DFT results

We ran r²SCAN on YSc$_{3}$Hf$_{5}$Ge$_{8}$Se$_{24}$ (Cm) and found that its formation energy is -1.11 eV atom⁻¹.
We ran r²SCAN on Bi$_{2}$Ti$_{4}$O$_{11}$ (C2/m) and found that its formation energy is -2.75 eV atom⁻¹.
When Mo$_{3}$Ir$_{3}$Pt (P6$_{3}$/m) is calculated with r2SCAN+rVV10, the formation energy is -0.27 eV atom⁻¹.
When TaW$_{10}$Mo$_{3}$As (P3m1) is calculated with r²SCAN, the formation energy is 0.00 eV atom⁻¹.
We ran r²SCAN on KNbTeO$_{6}$ (P4$_{1}$) and found that its formation energy is -2.06 eV atom⁻¹.
When Zn$_{2}$TaN$_{3}$ (Imm2) is calculated with HSE06, the formation energy is -0.57 eV atom⁻¹.
We ran r²SCAN on Sr$_{2}$Hf$_{3}$Te$_{2}$ (I4/mmm) and found that its formation energy is -0.92 eV atom⁻¹.
We ran r2SCANh on Ca16La7Sb8AsO48 (P1) and found that its formation energy is -2.77 eV atom⁻¹.